First-principles data

Compound & Space group & Case & Method & Atomic volume [A^3/atom] \\
\hline
BeZn$_{2}$S$_{2}$Se & P3m1, trigonal & -1.5% biaxial strain parallel to (0001) & PBEsol+U & 18.3 \\
GaInN$_{2}$ & P3m1, trigonal & - & revPBE & 14.3 \\